{"formula": "rock salt strontium selenide", "xc": "DFT (r2SCAN)", "remark": "without LO-TO splitting", "highest-frequency Γ mode without LO–TO splitting [cm⁻¹]": 136, "expt.": "zone-centre TO phonon 141 cm⁻¹"}
{"formula": "K2Ag2SeTe", "sg": "P4mm", "case": "+0.8% uniaxial strain along [001]", "xc": "DFT (PBEsol)", "remark": "without LO-TO splitting", "highest-frequency Γ mode without LO–TO splitting [cm⁻¹]": 142}
{"formula": "Sc4O3S3", "sg": "P2/m", "xc": "hybrid DFT (HSE06)", "calculated minimum direct band gap [eV]": 1.005}
{"formula": "ordered Ga0.75Al0.25N", "sg": "P3m1", "xc": "PET-MAD-S 1.6 (machine-learned potential)", "volume per atom [A^3/atom]": 11.1}
{"formula": "RuCoAl2", "sg": "Fm-3m", "xc": "DFT (PBEsol)", "volume per atom [A^3/atom]": 12.3}
{"formula": "Gd2Co12P7", "sg": "P-6", "xc": "PBE+U", "magnetization M [μB/atom]": 0.91}
{"formula": "IrCu3", "sg": "Cmmm", "xc": "DFT (r2SCAN)", "mean density of states in a window of roughly ±0.2 eV centred on E_F [states/eV per atom]": 0.522, "mean Fermi speed [10⁵ m/s]": 5.470}
{"formula": "tetragonal barium titanium oxide", "sg": "P4mm", "case": "-0.5% uniaxial strain along [100]", "xc": "optB86b-vdW", "average electron effective mass [m₀]": 0.63, "expt.": "BaTiO3 (P4mm): electron mass 6.5 m_e (n-type)"}
{"formula": "Sn2CO6", "sg": "C222", "case": "at 12 GPa", "xc": "PET-OMat-S (machine-learned potential)", "volume per atom [A^3/atom]": 13.3}
{"formula": "AuSbSSe", "sg": "Amm2", "case": "at 1 GPa", "xc": "DFT (PBEsol)", "mean density of states in a window of roughly ±0.2 eV centred on E_F [states/eV per atom]": 0.237, "mean Fermi speed [10⁵ m/s]": 8.294}
{"formula": "FeOCl (ferric oxychloride)", "sg": "P2/c", "xc": "SCAN", "maximum local spin moment [μB]": 3.948}
{"formula": "BaSn2PAs", "sg": "P4mm", "xc": "DFT (PBEsol)", "volume per atom [A^3/atom]": 33.1}